Simulation summary

At the ωB97M-V//ωB97X-D3(BJ) level, gaseous In(NCO)2 (name: bis(isocyanato)indium) shows an In 5s weight in the excess-electron MO of the relaxed anion of 50 %, a N 2p weight in the excess-electron MO of the relaxed anion of 17 %, an In 5p weight in the excess-electron MO of the relaxed anion of 15 %, an O 2p weight in the excess-electron MO of the relaxed anion of 8 % and an RMS radius of the excess-electron orbital in the relaxed anion of 2.3 Å.

At the ωB97M-V//ωB97X-D3(BJ) level, gaseous InCl2(NHtBu) (name: (tert-butylamido)dichloroindium) shows an In 5s weight in the excess-electron MO of the relaxed anion of 36 %, an In 5p weight in the excess-electron MO of the relaxed anion of 26 %, a Cl 3p weight in the excess-electron MO of the relaxed anion of 19 %, a N 2p weight in the excess-electron MO of the relaxed anion of 6 %, a fraction of the excess-electron orbital not spanned by the occupied free-atom shells at the anion equilibrium geometry of 6 % and an RMS radius of the excess-electron orbital in the relaxed anion of 2.1 Å.

According to ωB97M-V//ωB97X-D3(BJ), gaseous InMe(SMe) (name: (methanethiolato)(methyl)indium) has an In 5s weight in the excess-electron MO of the relaxed anion of 34 %, an In 5p weight in the excess-electron MO of the relaxed anion of 28 %, a C 2p weight in the excess-electron MO of the relaxed anion of 16 %, a S 3p weight in the excess-electron MO of the relaxed anion of 11 %, a fraction of the excess-electron orbital not spanned by the occupied free-atom shells at the anion equilibrium geometry of 6 % and an RMS radius of the excess-electron orbital in the relaxed anion of 2.3 Å.

At the ωB97M-V//ωB97X-D3(BJ) level, gaseous InCl(NMe2) (name: chloro(dimethylamido)indium) shows an In 5s weight in the excess-electron MO of the relaxed anion of 46 %, an In 5p weight in the excess-electron MO of the relaxed anion of 23 %, a Cl 3p weight in the excess-electron MO of the relaxed anion of 12 %, a N 2p weight in the excess-electron MO of the relaxed anion of 9 % and an RMS radius of the excess-electron orbital in the relaxed anion of 2.1 Å.

According to ωB97M-V//ωB97X-D3(BJ), gaseous In(OiPr)2 (name: diisopropoxoindium) has an In 5s weight in the excess-electron MO of the relaxed anion of 42 %, an O 2p weight in the excess-electron MO of the relaxed anion of 26 %, an In 5p weight in the excess-electron MO of the relaxed anion of 22 % and an RMS radius of the excess-electron orbital in the relaxed anion of 2.1 Å.

According to ωB97M-V//ωB97X-D3(BJ), gaseous InMeBr2 (name: dibromo(methyl)indium) has an In 5s weight in the excess-electron MO of the relaxed anion of 31 %, an In 5p weight in the excess-electron MO of the relaxed anion of 29 %, a Br 4p weight in the excess-electron MO of the relaxed anion of 18 %, a C 2p weight in the excess-electron MO of the relaxed anion of 10 %, a fraction of the excess-electron orbital not spanned by the occupied free-atom shells at the anion equilibrium geometry of 8 % and an RMS radius of the excess-electron orbital in the relaxed anion of 2.2 Å.

At the ωB97M-V//ωB97X-D3(BJ) level, gaseous InBrI (name: bromoiodoindium) shows an In 5s weight in the excess-electron MO of the relaxed anion of 36 %, an I 5p weight in the excess-electron MO of the relaxed anion of 29 %, a Br 4p weight in the excess-electron MO of the relaxed anion of 18 %, an In 5p weight in the excess-electron MO of the relaxed anion of 14 % and an RMS radius of the excess-electron orbital in the relaxed anion of 2.5 Å.